With r²SCAN+rVV10, we obtain for monoclinic RuTaO₅ (ruthenium tantalum oxide) (space group C2, monoclinic) a net moment of 0.00 μB/atom.
Calculations on tetragonal C2 O6 Th1 (space group I4̄2d, tetragonal) with the learned potential PET-MAD, at its own relaxed structure and not DFT's yield a volume in a learned potential, at its own relaxed structure of 16.57 Å³ per atom, a formation energy in a learned potential, at its own relaxed structures of -2.250 eV per atom and an energy above rivals in a learned potential, at its own relaxed structures of 151 meV per atom.
With DFT-r2SCAN, we obtain for BaCaGe (space group Pnma) a volume of 33.4 Å³/atom.
Calculations on orthorhombic Ba2 Ir1 N1 O3 (space group Immm, orthorhombic) with DFT-r2SCAN yield a density of 8.19 g/cm³, an energy above competing phases of 138 meV/atom, a cohesive energy of 5.24 eV/atom and a states at Fermi level of 0.20 per eV per atom.
With r²SCAN+rVV10, we obtain for monoclinic NiRuTaTe₂ (nickel ruthenium tantalum telluride) (space group P2₁/m, monoclinic) a net moment of 0.00 μB/atom.
With DFT-r2SCAN, we obtain for monoclinic FeB₃ (iron boride) (space group P2₁/m, monoclinic) a largest atomic moment of 0.74 μB, a magnetisation of 0.00 T, a size of the spin polarisation at Fermi level of 0.00 % and a lead of parallel spins over the best other order of -21 meV per magnetic atom.
Calculations on a (114) slab of orthorhombic Nb₂MnB₄ (niobium manganese boride) (space group Immm, orthorhombic) with DFT-r2SCAN yield a surface energy of 2.72 J/m2.
Calculations on orthorhombic Mn₄Fe₃S₇ (manganese iron sulfide) (space group Pmmn, orthorhombic) with DFT-r2SCAN yield a volume of 20.4 Å³/atom.